Yb4Rh7As6 (space group Im-3m) was studied in r2SCAN, where its reflectance (450 nm) equals 50 %, its reflectance (550 nm) equals 49 %, its reflectance (633 nm) equals 51 % and its reflectance (650 nm) equals 52 %.

Within r2SCAN, LaRuGa (space group P4/nmm) is found to have a reflectance (450 nm) of 49 %, a reflectance (550 nm) of 55 %, a reflectance (633 nm) of 53 % and a reflectance (650 nm) of 52 %.

Within r2SCAN, Nb6MoPt (space group I4/mmm) is found to have a reflectance (450 nm) of 59 %, a reflectance (550 nm) of 63 %, a reflectance (633 nm) of 67 % and a reflectance (650 nm) of 68 %.

Within r2SCAN, Ca3Zn9In2 (space group Immm) is found to have a reflectance (450 nm) of 66 %, a reflectance (550 nm) of 68 %, a reflectance (633 nm) of 71 % and a reflectance (650 nm) of 71 %.

Within r2SCAN+rVV10, Sb2S (space group P-3m1) is found to have a reflectance (450 nm) of 57 %, a reflectance (550 nm) of 55 %, a reflectance (633 nm) of 53 % and a reflectance (650 nm) of 52 %.

Pd9AuZn2 (space group P4/mmm) was studied in r2SCAN, where its reflectance (450 nm) equals 61 %, its reflectance (550 nm) equals 63 %, its reflectance (633 nm) equals 66 % and its reflectance (650 nm) equals 67 %.

Within r2SCAN, NiRu3Al4 (space group Pmmm) is found to have a reflectance (450 nm) of 46 %, a reflectance (550 nm) of 43 %, a reflectance (633 nm) of 45 % and a reflectance (650 nm) of 45 %.

Within r2SCAN, BaRh3B2 (space group P6/mmm) is found to have a reflectance (450 nm) of 40 %, a reflectance (550 nm) of 47 %, a reflectance (633 nm) of 52 % and a reflectance (650 nm) of 53 %.

SrCaAgGa (space group Amm2) was studied in r2SCAN, where its reflectance (450 nm) equals 49 %, its reflectance (550 nm) equals 55 %, its reflectance (633 nm) equals 67 % and its reflectance (650 nm) equals 68 %.

Within r2SCAN, Sc3AgN (space group I4/mcm) is found to have a reflectance (450 nm) of 39 %, a reflectance (550 nm) of 42 %, a reflectance (633 nm) of 40 % and a reflectance (650 nm) of 40 %.

BaP5 (space group P21/m) was studied in r2SCAN+rVV10, where its reflectance (450 nm) equals 31 %, its reflectance (550 nm) equals 29 %, its reflectance (633 nm) equals 27 % and its reflectance (650 nm) equals 27 %.

Within r2SCAN, La2MgNi3Ge4 (space group P-4m2) is found to have a reflectance (450 nm) of 42 %, a reflectance (550 nm) of 44 %, a reflectance (633 nm) of 44 % and a reflectance (650 nm) of 44 %.

CoNi4Zn (space group P4/mmm) was studied in r2SCAN, where its reflectance (450 nm) equals 63 %, its reflectance (550 nm) equals 63 %, its reflectance (633 nm) equals 67 % and its reflectance (650 nm) equals 68 %.

Ca2Rh4AgSb3 (space group P-4m2) was studied in r2SCAN, where its reflectance (450 nm) equals 47 %, its reflectance (550 nm) equals 51 %, its reflectance (633 nm) equals 55 % and its reflectance (650 nm) equals 56 %.

Within r2SCAN+rVV10, Ba2MgAu3Bi4 (space group P-4m2) is found to have a reflectance (450 nm) of 50 %, a reflectance (550 nm) of 46 %, a reflectance (633 nm) of 48 % and a reflectance (650 nm) of 48 %.

MgRhCuGa (space group F-43m) was studied in r2SCAN, where its reflectance (450 nm) equals 33 %, its reflectance (550 nm) equals 46 %, its reflectance (633 nm) equals 56 % and its reflectance (650 nm) equals 60 %.

Y2NbRu5Si2 (space group P4/mbm) was studied in r2SCAN, where its reflectance (450 nm) equals 52 %, its reflectance (550 nm) equals 54 %, its reflectance (633 nm) equals 50 % and its reflectance (650 nm) equals 49 %.

ZrNb2B6 (space group P6/mmm) was studied in r2SCAN, where its reflectance (450 nm) equals 42 %, its reflectance (550 nm) equals 56 %, its reflectance (633 nm) equals 66 % and its reflectance (650 nm) equals 67 %.

Within r2SCAN, La6Rh2In (space group C2/m) is found to have a reflectance (450 nm) of 53 %, a reflectance (550 nm) of 57 %, a reflectance (633 nm) of 59 % and a reflectance (650 nm) of 59 %.

Ba3Zn3Ga2 (space group Cmcm) was studied in r2SCAN, where its reflectance (450 nm) equals 45 %, its reflectance (550 nm) equals 47 %, its reflectance (633 nm) equals 43 % and its reflectance (650 nm) equals 44 %.

Y2RhSi3 (space group P63/mmc) was studied in r2SCAN, where its reflectance (450 nm) equals 45 %, its reflectance (550 nm) equals 48 %, its reflectance (633 nm) equals 51 % and its reflectance (650 nm) equals 51 %.

YMgPt (space group Pnma) was studied in r2SCAN, where its reflectance (450 nm) equals 51 %, its reflectance (550 nm) equals 60 %, its reflectance (633 nm) equals 61 % and its reflectance (650 nm) equals 61 %.

Within r2SCAN, Zr4TaIn3 (space group I4/mmm) is found to have a reflectance (450 nm) of 52 %, a reflectance (550 nm) of 57 %, a reflectance (633 nm) of 58 % and a reflectance (650 nm) of 58 %.

Ca3Pd4P4 (space group Immm) was studied in r2SCAN, where its reflectance (450 nm) equals 36 %, its reflectance (550 nm) equals 37 %, its reflectance (633 nm) equals 41 % and its reflectance (650 nm) equals 41 %.